α-cristobalite SiO2(101) with single silanols (one OH per surface Si) at 4.9 per nm², reaction O-La(iPrCp)2* + O3 → O-La(iPrCp)(iPrCpO3)* (oxidant's insertion; following O-H* + La(iPrCp)3 → O-La(iPrCp)2* + iPrCpH; the grafted La is bonded to two O and two OH of the surface), 1.63 nm² cell / HSE06-D3(BJ)//r2SCAN+rVV10 (remark: not checked against measurements; a barrierless path may exist; a higher saddle may lie on the way; an electron probably moves on adsorption; its electronic state is in doubt; one determinant describes ozone poorly; the reference surface relaxed to a lower form; the surface has already gained unpaired spins) / activation barrier (from the adsorbed state) 1.01 eV